Simulation summary

According to DFT-PBEsol, Eu2H3I (#164) has a theoretical VBM–CBM gap of 0.0 eV.
According to HSE06+D3, C18H10Cl2Bi2 (#14) has a theoretical minimum direct band gap of 3.473 eV.
At the WC level, Fe4PtPd (F-43m) (spins parallel) (remark: doubtful) shows a spin polarisation near the Fermi level of 1.47 %.
At the DFT-r2SCAN level, Ru2Pt7 (P-31m) shows a bulk modulus of 285 GPa.
According to DFT-PBEsol, ScPt2Sn (Cmcm) (remark: doubtful) has a mean density of states in a window of roughly ±0.2 eV centred on E_F of 0.407 states/eV per atom.
At the PET-OMat-S (machine-learned potential) level, Ru7Ni3 (#187) shows a Voigt–Reuss–Hill shear modulus of 126.5 GPa, a Hill-averaged Young's modulus of 326.0 GPa, a second-order elastic constant C11 of 440.4 GPa, a second-order elastic constant C12 of 164.5 GPa, a second-order elastic constant C13 of 160.5 GPa and a second-order elastic constant C33 of 466.9 GPa.
At the DFT-HSE06 level, Al3Sb2As (#63) (+2.4% strain applied along the [001] axis) shows a theoretical VBM–CBM gap of 0.0 eV.
At the DFT-r2SCAN level, MnFe5Ni2 (#47) shows a mean density of states in a window of roughly ±0.2 eV centred on E_F of 0.568 states/eV per atom, a spin polarisation near the Fermi level of -48.78 % and a maximum local spin moment of 3.564 μ_B.
At the HSE12s level, BaCuGa2 (#63) shows a theoretical VBM–CBM gap of 0.0 eV.
According to DFT-r2SCAN, TaCrPt6 (P-6m2) has a V/N of 15 Å^3/atom.
At the DFT-PBEsol level, MnSO4 (#63) (applied [010]–[100] shear of +1.5%) shows a net magnetic moment μ of 0.8 μ_B/atom.
At the DFT-PBEsol level, RbN3 (#166) shows a second-order elastic constant C33 of 39.03 GPa, a second-order elastic constant C44 of 2.51 GPa, an isotropic Poisson ratio (VRH) of 0.386, a longitudinal acoustic velocity (polycrystalline average) of 3.032 km/s, a transverse elastic wave velocity in the polycrystal of 1.304 km/s and a θ_D^el of 154.1 K.
According to DFT-PBEsol, Ge6Se5Te (C2/m) has a formation energy of -0.2 eV per atom.
According to HSE06+D3, CF4 phase II (1 GPa) has a theoretical VBM–CBM gap of 12.1 eV.
According to TM, ordered GaP0.25As0.25Sb0.5 (#38) (1 GPa) (remark: doubtful: the cell isn't fully relaxed) has a V/N of 24 Å^3/atom.
According to PET-OMat-S (machine-learned potential), ZnNi5 (#191) has a formation energy of 0.2 eV per atom.